First-principles data

Crystal & Space group & System & Functional & Remark & Result & measured \\
\hline
moschelite (HgI) & - & uniaxial ε_[100] = +1.5%, ε⊥ = 0 & DFT-LDA & doubtful & hole mass (harmonic mean over directions) 0.376 m_e & - \\
LiNbO3 & R3 & R3 order with 71% unlike pairs & DFT (PBEsol) & - & energy relative to the R3c order 91.69 meV/atom & - \\
hexagonal BiTeCl & P6_3mc, hexagonal & (0001) plane strained biaxially by +1.6% & PBE+D3(BJ) & - & lowest optical phonon at the zone centre (negative if imaginary) 19.95 cm⁻¹ & - \\
wurtzite MgSe & P63mc & - & PET-OMat-S (machine-learned potential) & - & volume 27.0 Å³/atom & - \\
orthorhombic TaVO5 & Pmm2, orthorhombic & - & HSEsol & - & calculated band gap 2.18 eV & - \\
CsCl-type VFe & - & - & DFT (PBEsol) & - & density of states within about 0.2 eV of the Fermi level 1.334 states/eV per atom; mean Fermi velocity 2.797 10⁵ m/s; spin polarisation near the Fermi level 60.89 %; largest spin moment on one atom 0.925 μB; Drude plasma energy (mean over directions) 5.599 eV; resistivity times mean free path, ρλ (mean over directions) 5.366 10⁻¹⁶ Ω m² & ordered moment 1.14 μB (CsCl type, ordered, for Fe, approximate, derived from sublattice moments of 80% ordered sample) \\
monoclinic Cd4SeSTe2 & P2/m, monoclinic & - & DFT (PBEsol) & - & density 7.075 g/cm³; mean distance to the nearest neighbour 2.829 Å; lattice constant a 7.022 Å; lattice constant b 4.041 Å; lattice constant c 7.140 Å; β of the conventional cell 109.1 ° & - \\
orthorhombic ordered Mg0.75Zn0.25O & Imm2, orthorhombic & uniaxially strained by +1% along [100] & rSCAN & - & hole mass (harmonic mean over directions) 2.003 m_e & - \\
cubic SrIr2 & Fd-3m, cubic & (001) plane strained biaxially by -1% & DFT (PBE) & - & calculated band gap 0.00 eV & unstrained SrIr2 (Laves, Fd-3m): band gap 0 eV (a metal, no gap) \\
rutile GeO2 & - & (001) plane strained biaxially by -3% & GW (G0W0@PBE) & - & calculated smallest direct gap 3.510 eV & unstrained GeO2 (rutile, P42/mnm): band gap 4.68 eV \\
orthorhombic CsAuAgCl3 & Ama2, orthorhombic & (001) plane strained biaxially by +1.2% & DFT (PBE) & - & lattice constant a 6.299 Å; lattice constant b 14.53 Å; lattice constant c 9.363 Å; density 4.218 g/cm³; mean distance to the nearest neighbour 2.667 Å; shortest distance from Au to its first shell of neighbours 2.331 Å & - \\
tetragonal ordered Sn0.1Si0.4Ge0.5 & I-4m2, tetragonal & (001) plane strained biaxially by -1.2% & PET-OMat-S (machine-learned potential) & - & energy relative to the unstrained cell 2.530 meV/atom; mean in-plane stress, positive in tension -1.480 GPa & - \\
rhombohedral CdPbSSe & R3m, rhombohedral & - & DFT (PBEsol) & - & electron effective mass 0.21 m_e & - \\
PbZrO3 & P4mm & - & DFT (PBE) & - & calculated smallest direct gap 2.698 eV & - \\
HgZnSSe & R3m & - & Stillinger-Weber (force field) & - & volume 23.8 Å³/atom & - \\
hcp Co & P63/mmc & at 20 GPa & AM05 & without LO-TO splitting & highest zone-center phonon 336 cm-1 & - \\
rock-salt TiC & - & - & DFT (PBEsol) & - & bulk modulus 271 GPa & bulk modulus 242 GPa (cubic, polycrystal, 293 K) \\
tetragonal La2FeTiO6 & P4/mmm, tetragonal & pressure: 6 GPa & AM05 & - & density of states within about 0.2 eV of the Fermi level 0.277 states/eV per atom; spin polarisation near the Fermi level -64.56 %; largest spin moment on one atom 3.100 μB & - \\
Bi2Te2S & - & 2D form, uniaxial ε = +2.4% along the shortest lattice translation & PET-OMat-S (machine-learned potential) & without LO-TO splitting & highest zone-center phonon 219 cm-1 & - \\
orthorhombic Al3P2As & Imm2, orthorhombic & - & DFT (PBEsol) & - & hole mass (harmonic mean over directions) 0.308 m_e; shear modulus (Hill average) 43.62 GPa; Young's modulus (Hill average) 111.1 GPa & - \\
tetragonal Li2MgZrO4 & I-4m2, tetragonal & uniaxially strained by +0.8% along [001] & optB86b-vdW & - & volume 10.0 Å³/atom & - \\
tetragonal Nb2Cr2CN & P4mm, tetragonal & - & DFT (PBEsol) & - & lattice constant a 3.037 Å; lattice constant c 7.214 Å; density 7.883 g/cm³; mean distance to the nearest neighbour 2.041 Å; shortest distance from N to its first shell of neighbours 1.972 Å; longest distance from N to its first shell of neighbours 2.253 Å & - \\
monoclinic Pt4Ni4GeSi7 & Pm, monoclinic & (001) plane strained biaxially by -3.6% & DFT (PBE) & - & density of states within about 0.4 eV of the Fermi level 0.315 states/eV per atom; energy relative to the unstrained cell 37.04 meV/atom; mean in-plane stress, positive in tension -12.09 GPa & - \\
hexagonal WMoP2Br2 & P-6m2, hexagonal & pressure: 1.5 GPa & rev-vdW-DF2 & - & volume 18.3 Å³/atom & - \\